## hexagonal UHg2(11-20) surface (P6/mmm, hexagonal), 5.1 Å thin film
HSE06 results
remark: doubtful
work function: 3.82 eV

## rhombohedral Ge3Te4 (R-3m, rhombohedral), atomically thin sheet, 2-layer
r²SCAN results
work function: 4.86 eV

## monoclinic Mg2Pd4Sn3(001) surface (C2/m, monoclinic), 9.1 Å thin film
HSE12 results
work function: 4.82 eV

## Ti4Al3, (0001) slab, t ≈ 11 Å, outermost Al atoms replaced with Si
PBEsol results
work function: 4.23 eV

## VSe5, Mo_V in a sheet, 1 out of 6
r2SCAN+D3(BJ) results
remark: doubtful
work function: 4.54 eV

## AlY (Pm-3m), (110) surface, 10.1 Å film
r²SCAN results
work function: 3.26 eV

## tetragonal LaAgGa2Al(100) surface (I-4m2, tetragonal), 8.5 Å thin film
SG4 results
work function: 3.64 eV

## rhombohedral Sc4Au3Ge(10-10) surface (R-3m, rhombohedral), 5.5 Å thin film
HSE06 results
work function: 3.50 eV

## tetragonal TaWSi4(110) surface (P4/mmm, tetragonal), 6.8 Å thin film
r²SCAN results
work function: 4.25 eV

## CrIrGa2 (Fm-3m), (110) surface, 8.5 Å film
PBEsol results
work function: 4.82 eV

## orthorhombic LuNiAl2(001) surface (Cmcm, orthorhombic), 13.5 Å thin film
BLYP results
work function: 3.42 eV

## monoclinic ordered Hf0.5Ti0.5Te2 (P2/m, monoclinic), atomically thin sheet, 2-layer
TASK results
work function: 4.70 eV